DFT results

Nb3Mn2Zn in #123 was studied in r2SCAN, where its magnetic moment equals 0.00 μB per atom.

YCu2Au4Al in #166 was studied in r2SCAN, where its states at the Fermi level per eV per atom of its element (Y 4d) equals 0.83, its states at the Fermi level per eV per atom of its element (Cu 3d) equals 0.099, its states at the Fermi level per eV per atom of its element (Au 5d) equals 0.078 and its states at the Fermi level per eV per atom of its element (Al 3p) equals 0.46.

RbSrIrCl6 in #149 was studied in r2SCAN+rVV10, where its volume equals 31.2 Å³ per atom.

RhOF in #59 was studied in r2SCAN+rVV10, where its mean Bader charge (Rh) equals 1.48 e, its mean Bader charge (O) equals -0.88 e and its mean Bader charge (F) equals -0.60 e.

Rb4YNp3S8 in #166 was studied in r2SCAN+rVV10, where its electron effective mass equals 0.48 electron masses.

CaY3Zn2 in #123 was studied in r2SCAN, where its mean Bader basin volume (Ca) equals 20.1 Å³, its mean Bader basin volume (Y) equals 27.8 Å³ and its mean Bader basin volume (Zn) equals 30.7 Å³.

Rh2FeSn in I4/mmm was studied in r2SCAN, where its unscreened plasma energy of free electrons equals 5.16 eV, its least unscreened plasma energy over polarisations equals 4.29 eV, its lowest plasmon equals 16.28 eV, its sunlight absorbed by an opaque piece equals 44 %, its daylight through a 10 nm film equals 16 % and its width of hyperbolic range equals 0.00 eV.

Within r2SCAN+rVV10, CsPuSeF2 in #63 is found to have a magnetic moment of 1.00 μB per atom.

K2PbCdI6 in #146 was studied in r2SCAN+rVV10, where its mean Bader charge (K) equals 0.85 e, its mean Bader charge (Pb) equals 1.02 e, its mean Bader charge (Cd) equals 0.92 e and its mean Bader charge (I) equals -0.60 e.

Within r2SCAN, Ba2Zn4In3Ge in P-4m2 is found to have an elastic constant (C11) of 72.6 GPa, an elastic constant (C12) of 30.2 GPa, an elastic constant (C13) of 37.4 GPa, an elastic constant (C33) of 74.8 GPa, an elastic constant (C44) of 16.9 GPa and an elastic constant (C66) of 24.5 GPa.

Within r2SCAN+rVV10, BaAcAlTe4 in #11 is found to have a volume of 36.5 Å³ per atom.

Within r2SCAN, Li2MgZnCl6 in R3 is found to have an energy above hull of 43 meV/atom, a cohesive energy of 3.26 eV/atom and a density of 2.69 g/cm³.

Cs2SrV2O7 in #15 was studied in r2SCAN, where its electron density of states mass equals 6.2 m_e, its effective density of conduction states at 300 K equals 3.8e+20 per cm³, its distance to the next conduction band equals 0.00 eV, its hole mass equals 8.9 m_e, its hole density of states mass equals 9.9 m_e and its effective density of valence states at 300 K equals 7.8e+20 per cm³.

CsH2ICl8 in #2 was studied in r2SCAN+rVV10 shifted to the HSE06 gap, where its refractive index at 589 nm (at 26° from b) equals 2.23, its refractive index at 589 nm (at 34° from a) equals 2.26 and its refractive index at 589 nm (nearly perpendicular to the ab plane) equals 2.27.

Within HSE06, Ba2Mg3Bi4 in Cmce is found to have a computed band gap with spin-orbit coupling of 0.00 eV.

Ni3Pd5 in Cmmm was studied in r2SCAN, where its magnetic moment equals 0.55 μB per atom.